Calculated properties

| Formula | Case | Functional | Remark | Result |
|---|---|---|---|---|
| isolated slab with 6 metal-atom layers built from bulk ferroelectric Pca21 ZrO2 in the (100) orientation | c is the polar axis, 1×2 in-plane supercell, bare, 1 Hf on Zr sites per 51 Å² cell, in the outermost cation layer | one-shot HSE06 on r2SCAN+rVV10 orbitals and geometries | not checked against measurements; the doped film is only metastable | solution energy (taking up monoclinic HfO2 and giving off monoclinic ZrO2) 0.085 eV per Hf |
| free-standing GeO2 in the rutile structure (P42/mnm, (110) slab, thickness = 6 cation layers) | bare 2×1 supercell of 36 Å² with 1 Hf substituting for Ge, dopants at mid-film | r2SCAN on r2SCAN+rVV10 geometries | not checked against measurements | solution energy (taking up monoclinic HfO2 and giving off rutile GeO2) 1.527 eV per Hf; doping-induced change in vacuum-level offset (absolute value) 0.04 eV |